Simulation summary

Calculations on a silicon substitutional on aluminum (Si(Al)) in Al2 Ca1 O4 (P21/m) with the study of a defect (r²SCAN, against HSE06's band edges) yield a defect formation energy (DFE) with E_F at the center of the band gap, under defect-favoring growth conditions of 0.71 eV. With r2SCAN, we obtain for Lu1 Na1 O6 Ti2 (Pmc21) a self-trapping energy E_ST of a hole of 0.63 eV and a position of the hole polaron level relative to the valence band edge of 1.75 eV. Measurements on SiO2 (low quartz, P3121) find a formation enthalpy of -910.86 kJ/mol, or -3.1468 eV/atom (298.15 K, fluorine combustion calorimetry). With r2SCAN, we obtain for keatite (SiO2) (P43212) an E_form of -3.01 eV atom⁻¹. With r2SCAN, we obtain for CuIn2AsTe2 (I-4m2) a volume of 29.7 Å³ per atom. With r2SCAN, we obtain for Pd5Zn2P (Pbam) a calculated E_g of 0.00 eV. Calculations on the In6 O12 W1(0001) surface (R-3) with band alignment in G0W0 (on r²SCAN's bands) yield an IP (G0W0) of 8.31 eV and an E_vac − E_CBM (G0W0, most stable face) of 4.45 eV. With DD-r²SCANH with spin-orbit coupling, we obtain for Se4 Sr1 Y2 (Pnma) a calculated E_g of 2.60 eV. With r2SCAN, we obtain for ZrIrZn (Cmcm) a modulus of rigidity of 73 GPa and an E of 191 GPa. Calculations on the B4 Co5 Mg2(021) surface (Fmmm) with r2SCAN yield a surface energy of 2.32 J/m2. With r²SCAN+rVV10, we obtain for the Ag2 Cd1 S3 Se1 Sn1(111) surface (Cm) a surface energy of 0.53 J/m2. With r2SCAN, we obtain for Sc4SbS2 (Cmcm) an E_form of -1.58 eV atom⁻¹. With r2SCAN, we obtain for Li8 Mg7 Ni1 O16 Rb8 (Cm) a crystallographic density D_x of 3.67 g/cc, an energy relative to the most stable decomposition products of 28 meV/atom and a crystal binding energy relative to isolated atoms of 4.03 eV atom⁻¹. When Al2 Ba3 N4 (Pnna) is measured, the density is 5.457 g/cm³ (orthorhombic, single crystal, calculated from lattice parameters). Calculations on Al2 Ba3 N4 (Pnna) with r2SCAN yield a crystallographic density D_x of 5.44 g/cc, an energy relative to the most stable decomposition products of -48 meV/atom and a crystal binding energy relative to isolated atoms of 4.73 eV atom⁻¹. Calculations on Ga2 Ge1 N4 Zn1 (Pmn21) with r2SCAN yield a crystallographic density D_x of 6.07 g/cc, an energy relative to the most stable decomposition products of -1 meV/atom and a crystal binding energy relative to isolated atoms of 4.24 eV atom⁻¹. Calculations on Ga2 S4 Sr1 (Fddd) with r²SCAN+U, at the ground state's structure yield an estimated depth of the Ce³⁺ 5d level below the conduction band edge of 1.03 eV. With r²SCAN+rVV10, we obtain for K2Ag2SnSe4 (P2/c) a calculated lowest direct bandgap of 1.26 eV. Calculations on MgCoGe (P4/nmm) with r2SCAN yield a crystallographic density D_x of 5.69 g/cc, an energy relative to the most stable decomposition products of -1 meV/atom, a crystal binding energy relative to isolated atoms of 3.65 eV atom⁻¹ and a density of states at the Fermi level of 0.41 per eV per atom. With r2SCAN, we obtain for Ho3Pt2Ga9 (Immm) a crystallographic density D_x of 9.95 g/cc, an energy relative to the most stable decomposition products of 15 meV/atom and a density of states at the Fermi level of 0.27 per eV per atom. With r²SCANh, we obtain for Cu8Hg3WSi4Te8Se8 (P1) a net magnetization of 0.06 μB/atom. Calculations on Eu4Sb2O (I4/mmm) with r²SCAN+rVV10 yield a volume of 28.0 Å³ per atom. Calculations on YW15Rh48 (Fmm2) with r2SCAN yield a calculated E_g of 0.00 eV. With the study of adsorption in HSE06 (starting from r²SCAN's structures), we obtain for the (100) surface of BaIrGe3 (I4mm) a HSE06 adsorption energy of O of -0.67 eV, a HSE06 adsorption energy of C of 3.28 eV and a difference in adsorption energies (C minus O) at the HSE06 level of 3.954 eV. With r²SCAN+rVV10, we obtain for C2 Nb1 Sc1 (R-3m) a volume of 11.7 Å³ per atom. With r2SCAN, we obtain for the (210) surface of HfPtZn (Pnma) a vacuum work function of 4.20 eV. Calculations on Ga2Si2O7 (C2/c) with r²SCAN+rVV10 yield a crystallographic density D_x of 4.26 g/cc, an energy relative to the most stable decomposition products of 23 meV/atom and a crystal binding energy relative to isolated atoms of 5.86 eV atom⁻¹. With r2SCAN, we obtain for BaMnB2O5 (P21/c) a maximum local moment m_max of 4.07 μB, a net magnetization of 0.00 T and an E(lowest non-FM order) − E(FM) of -35 meV per magnetic atom. With r2SCAN, we obtain for the C3 Ta1 Ti5(10-1) surface (C2/m) a surface energy of 2.83 J/m2. Calculations on Ba1 Co1 La2 O5 (P4/mbm) with r2SCAN yield a volume of 15.4 Å³ per atom. Calculations on Ag16Sn7WSe16S8 (Pm) with r²SCAN+rVV10 yield a net magnetization of 0.00 μB/atom. Calculations on Cu9 In11 Se20 (I-4) with r2SCAN yield a crystallographic density D_x of 5.58 g/cc, an energy relative to the most stable decomposition products of 44 meV/atom and a crystal binding energy relative to isolated atoms of 3.33 eV atom⁻¹. With r²SCAN+rVV10, we obtain for the As1 Bi2 Te1(21-34) surface (R-3m) a vacuum work function of 4.41 eV. Calculations on the calcium interstitial (Ca(i)) in Ge64 Ni1 (R-3m) with r2SCAN yield a binding energy (BE) of one additional Ca atom of -1.21 eV, a single-Ca insertion potential of -0.61 V, a change in cell volume induced by one extra calcium atom of 32.2 Å³ and a Δμ_tot of the cell upon incorporation of a single Ca atom of 0.00 μB.